{"formula": "one oxygen atom introduced into the amorphous TiSi structure", "case": "over-barrier hopping only, averaged over simulation cells", "xc": "PBEsol + harmonic transition-state theory on rescaled r2SCAN geometries and vibrations", "remark": "not checked against measurements; a site's energy may be too low, if the glass itself settled; a most stable site has a host atom moved to another place, and a lower one may have been missed; for H in metallic glasses such barriers are mostly above the measured ones; a learned potential made the glass; may be off by several orders of magnitude", "decimal logarithm of diffusivity D in m²·s⁻¹ at T = 25 °C": -40.8, "decimal logarithm of diffusivity D in m²·s⁻¹ at T = 100 °C": -33.9, "decimal logarithm of diffusivity D in m²·s⁻¹ at T = 400 °C": -21.7}
{"formula": "N5Ta4", "sg": "I4/m", "case": "migration of the H interstitial, direction of lowest diffusivity, approximately isotropic, no quantum tunneling", "xc": "PBEsol + harmonic transition-state theory on rescaled r2SCAN geometries and vibrations", "remark": "not checked against measurements", "base-10 logarithm of the diffusivity D (m²/s) at 100 °C": -32.3, "base-10 logarithm of the diffusivity D (m²/s) at 400 °C": -20.4, "base-10 logarithm of the diffusivity D (m²/s) at 800 °C": -14.9, "activation energy for diffusion from the Arrhenius slope at 400 °C [eV]": 1.97, "log₁₀[D₀/(m² s⁻¹)] at 400 °C": -5.6}
{"formula": "tantalum(III) nitride", "sg": "P-62m", "case": "migration of the Ar interstitial, migration through the N site with Ar kicking out its occupant, direction of minimum diffusivity, (001) in-plane", "xc": "RPBE + harmonic transition-state theory on rescaled r2SCAN geometries and vibrations", "remark": "not checked against measurements; the small cell strains the interstitial, raising its energy; the small cell strains the saddle, raising its energy; one saddle of the network is mostly a move of host atoms, with an assumed prefactor; a lower path may have been missed; most of the impurity would be trapped at vacancies, so a measured diffusivity would be lower", "base-10 logarithm of the diffusivity D (m²/s) at 100 °C": -49.6, "base-10 logarithm of the diffusivity D (m²/s) at 400 °C": -29.9, "base-10 logarithm of the diffusivity D (m²/s) at 800 °C": -20.7, "activation energy for diffusion from the Arrhenius slope at 400 °C [eV]": 3.28, "log₁₀[D₀/(m² s⁻¹)] at 400 °C": -5.4}